DFT results

* Ti2Sn3S10 (C2/m), sheet, 1 layer: PBE+D3(BJ) E_form -0.78 eV/atom
* WCrN2 (R3): DFT-r2SCAN E_form -0.36 eV/atom